First-principles data

Ta₂MnZn₂O₈ (C2/c, monoclinic) by r2SCAN+U → elastic shear modulus 52.2 GPa, elastic modulus 140 GPa, Poisson ratio (ν) 0.34, mass density 7.48 g/cc, bulk modulus B 143 GPa, universal elastic anisotropy index 0.63
Ir₂Rh₅Fe (I4/mmm, tetragonal) by r2SCAN meta-GGA → elastic shear modulus 160 GPa, elastic modulus 402 GPa, Poisson ratio (ν) 0.26, mass density 14.4 g/cc, bulk modulus B 279 GPa, universal elastic anisotropy index 0.31
Mo₅W₆Ta (Immm, orthorhombic) by r2SCAN meta-GGA → elastic shear modulus 141 GPa, elastic modulus 363 GPa, Poisson ratio (ν) 0.29, mass density 15.3 g/cc, bulk modulus B 291 GPa, universal elastic anisotropy index 0.10
IrCr₃N (Pm3̄m, cubic) by r2SCAN meta-GGA → elastic shear modulus 141 GPa, elastic modulus 340 GPa, Poisson ratio (ν) 0.21, mass density 10.3 g/cc, bulk modulus B 194 GPa, universal elastic anisotropy index 0.04
Sc₄PS₃ (I4/mmm, tetragonal) by r2SCAN meta-GGA → elastic shear modulus 65.8 GPa, elastic modulus 163 GPa, Poisson ratio (ν) 0.24, mass density 3.54 g/cc, bulk modulus B 104 GPa, universal elastic anisotropy index 0.75
Zn₃Co₄Ti (I4/mmm, tetragonal) by r2SCAN meta-GGA → elastic shear modulus 83.5 GPa, elastic modulus 209 GPa, Poisson ratio (ν) 0.25, mass density 8.23 g/cc, bulk modulus B 140 GPa, universal elastic anisotropy index 1.1
InCa₃O (P6₃/mmc, hexagonal) by r2SCAN meta-GGA → elastic shear modulus 21.3 GPa, elastic modulus 55.0 GPa, Poisson ratio (ν) 0.29, mass density 3.49 g/cc, bulk modulus B 43.6 GPa, universal elastic anisotropy index 2.4
Sn₃In₃Mg₂ (Pmmm, orthorhombic) by r2SCAN meta-GGA → elastic shear modulus 8.7 GPa, elastic modulus 24.7 GPa, Poisson ratio (ν) 0.41, mass density 6.22 g/cc, bulk modulus B 46.9 GPa, universal elastic anisotropy index 1.9
Al₂Cu₂Pd₂ZrHf (P4̄m2, tetragonal) by r2SCAN meta-GGA → elastic shear modulus 39.4 GPa, elastic modulus 109 GPa, Poisson ratio (ν) 0.38, mass density 8.79 g/cc, bulk modulus B 155 GPa, universal elastic anisotropy index 1.2
N₄H₁₆HgBr₆ (P4/mnc, tetragonal) by r2SCAN+rVV10 → elastic shear modulus 10.0 GPa, elastic modulus 25.3 GPa, Poisson ratio (ν) 0.26, mass density 3.50 g/cc, bulk modulus B 17.6 GPa, universal elastic anisotropy index 0.13
AuCu₃Ca₂Ge₄ (P4̄m2, tetragonal) by r2SCAN meta-GGA → elastic shear modulus 28.7 GPa, elastic modulus 77.7 GPa, Poisson ratio (ν) 0.35, mass density 7.00 g/cc, bulk modulus B 86.0 GPa, universal elastic anisotropy index 0.13
Ti6C5O (C2/m) by r2SCAN meta-GGA → elastic shear modulus 199 GPa, elastic modulus 475 GPa, Poisson ratio (ν) 0.19, mass density 5.00 g/cc, bulk modulus B 258 GPa, universal elastic anisotropy index 0.00
La2Ni3PdP4 (P-4m2) by r2SCAN meta-GGA → elastic shear modulus 68.4 GPa, elastic modulus 176 GPa, Poisson ratio (ν) 0.29, mass density 7.08 g/cc, bulk modulus B 137 GPa, universal elastic anisotropy index 0.22
C₄H₁₀N₁₆O₈ (P1̄, triclinic) by r2SCAN+rVV10 → elastic shear modulus 8.7 GPa, elastic modulus 23.1 GPa, Poisson ratio (ν) 0.33, mass density 1.94 g/cc, bulk modulus B 19.4 GPa, universal elastic anisotropy index 7.1
Au₂NiSc (I4̄m2, tetragonal) by r2SCAN meta-GGA → elastic shear modulus 56.3 GPa, elastic modulus 150 GPa, Poisson ratio (ν) 0.33, mass density 12.9 g/cc, bulk modulus B 150 GPa, universal elastic anisotropy index 0.94
Au₃Rh₃La₈N (R3̄m, rhombohedral) by r2SCAN meta-GGA → elastic shear modulus 19.6 GPa, elastic modulus 53.0 GPa, Poisson ratio (ν) 0.35, mass density 7.85 g/cc, bulk modulus B 60.2 GPa, universal elastic anisotropy index 0.30
In₃Pd₂La₃ (P6̄2m, hexagonal) by r2SCAN meta-GGA → elastic shear modulus 23.8 GPa, elastic modulus 63.7 GPa, Poisson ratio (ν) 0.34, mass density 7.61 g/cc, bulk modulus B 66.6 GPa, universal elastic anisotropy index 0.80
C₁₃H₁₆N₂O₃ (P1̄, triclinic) by r2SCAN+rVV10 → elastic shear modulus 5.4 GPa, elastic modulus 14.5 GPa, Poisson ratio (ν) 0.35, mass density 1.44 g/cc, bulk modulus B 14.7 GPa, universal elastic anisotropy index 5.3
orthorhombic BaI2 (Pnma) by r2SCAN+rVV10 → elastic shear modulus 9.6 GPa, elastic modulus 25.4 GPa, Poisson ratio (ν) 0.33, mass density 5.19 g/cc, bulk modulus B 24.0 GPa, universal elastic anisotropy index 0.77; vs measured: density 5.15 g/cm³ (C23)
WGa₂MnO₈ (Cmmm, orthorhombic) by r2SCAN+U → elastic shear modulus 109 GPa, elastic modulus 277 GPa, Poisson ratio (ν) 0.28, mass density 6.87 g/cc, bulk modulus B 194 GPa, universal elastic anisotropy index 2.0
Pt₂TiCa (P4/mmm, tetragonal) by r2SCAN meta-GGA → elastic shear modulus 37.6 GPa, elastic modulus 102 GPa, Poisson ratio (ν) 0.35, mass density 10.8 g/cc, bulk modulus B 116 GPa, universal elastic anisotropy index 0.90
Sr6PdZn5 (Cmmm) by r2SCAN meta-GGA → elastic shear modulus 16.8 GPa, elastic modulus 42.6 GPa, Poisson ratio (ν) 0.27, mass density 4.65 g/cc, bulk modulus B 30.7 GPa, universal elastic anisotropy index 0.14
InAsS₃ (Pnma, orthorhombic) by r2SCAN+rVV10 → elastic shear modulus 15.0 GPa, elastic modulus 38.2 GPa, Poisson ratio (ν) 0.27, mass density 4.11 g/cc, bulk modulus B 21.9 GPa, universal elastic anisotropy index 2.5
La2Rh3IrGa4 (P-4m2) by r2SCAN meta-GGA → elastic shear modulus 50.3 GPa, elastic modulus 132 GPa, Poisson ratio (ν) 0.31, mass density 9.34 g/cc, bulk modulus B 113 GPa, universal elastic anisotropy index 0.23